Y6ScAlN8 in P2/m, neutral Sc on the Y site (ScY) (site 1 of 4), supercell of 32 atoms by DFT (r2SCAN) → mean outward shift of the defect site's first shell of neighbours -0.081 Å, largest shift of a host atom 0.319 Å